{"formula": "NaTl3Pa2S6", "sg": "C2/m", "xc": "r²SCAN+rVV10", "enthalpy of formation [eV/atom]": -1.29}
{"formula": "Sr3Au2Sb2", "sg": "C2/m, #12", "xc": "r²SCAN+rVV10", "enthalpy of formation [eV/atom]": -0.96}
{"formula": "La2EuB10O19", "sg": "C2, #5", "xc": "r2SCAN", "enthalpy of formation [eV/atom]": -2.91}
{"formula": "ZrTiPdIn", "sg": "P4mm, #99", "xc": "r2SCAN", "enthalpy of formation [eV/atom]": -0.43}